Simulation summary

Formula & Space group & Case & Theory & Remark & Substitutional energy [eV] \\
\hline
Ga$_4$AlAs$_2$Sb$_3$ & Cm & Se-for-Sb substitution (site 3 of 3), 1 in every 9 substituted & LDA & doubtful: it includes the strain energy of another functional's geometry & -0.09 \\
TiS & P63/mmc & Pt substituting for Ti, 1 in 18 & HSE06 & doubtful & 3.52 \\
ZrTi$_2$TaN$_4$ & P2/m & O-for-N substitution (next to 2 Ta, 3 Ti and 1 Zr), 1 in every 16 substituted & SevenNet-0 (machine-learned potential) & - & -1.14 \\
ScHfZr$_2$ & Pnma & Ti-for-Zr substitution (site 2 of 2), 1 in every 16 substituted & PET-OMat-S (machine-learned potential) & - & 0.23 \\
Zr$_6$CoIn$_2$ & P$\bar{6}$2m & Sc-for-Zr substitution (13-fold site), 1 in every 18 substituted & optB88-vdW & doubtful: it includes the strain energy of another functional's geometry & -0.18 \\
rhombohedral LaAlO3 & R-3c & Br substituting for O, 1 in 24 & r²SCAN & doubtful: it includes the strain energy of another functional's geometry & 9.29 \\
δ-AuSn & P63/mmc & Mg substituting for Sn, 1 in 16 & r²SCAN & doubtful & -0.79 \\
Sr$_2$SnO$_4$ (distrontium stannate) & P4$_2$/ncm & Cr-for-Sn substitution, 1 in every 4 substituted & SCAN+rVV10 & doubtful: it includes the strain energy of another functional's geometry & -0.77 \\
TaPd & P4/nmm & Al-for-Pd substitution, 1 in every 16 substituted & MACE-MPA-0 (machine-learned potential) & - & 0.28 \\
MgGd3O & R-3m & Mn substituting for Mg, 1 in 6 & r²SCAN & - & 0.46 \\
Hf$_5$TiC$_3$N$_3$ & P3m1 & O-for-N substitution (site 2 of 3), 1 in every 9 substituted & PBEsol & - & -1.30 \\
TiS2 & I41/amd & Fe substituting for Ti, 1 in 8 & SOGGA & - & 3.28 \\
Pt$_2$Ni$_3$ & I4/mmm & Ga-for-Pt substitution, 1 in every 10 substituted & r²SCAN & - & -1.10 \\
BaSbAs$_2$ & C2/m & Bi-for-Sb substitution, 1 in every 8 substituted & r2SCAN+SOC & doubtful: it includes the strain energy of another functional's geometry & 0.35 \\
chalcopyrite AgGaSe2 & I-42d & Zn substituting for Ga, 1 in 10 & PBEsol & - & 0.56 \\
pyrite-type plumbic oxide & - & Ge-for-Pb substitution, 1 in every 16 substituted & PBEsol & - & -1.80 \\
Cu$_2$CdGeTe$_4$ & I$\bar{4}$2m & Sc-for-Cd substitution, 1 in every 4 substituted & PBEsol & - & -0.99 \\
pyrite-type zinc dioxide & - & Cd-for-Zn substitution, 1 in every 16 substituted & LDA & doubtful: it includes the strain energy of another functional's geometry & 1.28 \\
Fe2NiB2 & P4/mbm & Pt substituting for Ni, 1 in 8 & MACE-MPA-0 (machine-learned potential) & - & 0.80 \\
ordered W$_{0.5}$Mo$_{0.5}$Si & P4mm & Ta-for-Mo substitution, 1 in every 8 substituted & LDA & doubtful: it includes the strain energy of another functional's geometry & 0.13 \\
Ga$_5$Al$_3$N$_6$As$_2$ & P3m1 & Ge-for-As substitution (next to 4 Ga), 1 in every 6 substituted & LDA & doubtful: it includes the strain energy of another functional's geometry & 0.03 \\
In$_3$Ga$_2$AlN$_6$ & R3 & Cd-for-Ga substitution (site 1 of 2), 1 in every 4 substituted & r²SCAN & - & 2.96 \\
hafnon (hafnium(IV) silicate) & - & Au-for-Hf substitution, 1 in every 8 substituted & HSE06 & doubtful: it includes the strain energy of another functional's geometry & 15.78 \\
BSeS & P$\bar{1}$ & As-for-Se substitution, 1 in every 12 substituted & rVV10 & - & 0.91 \\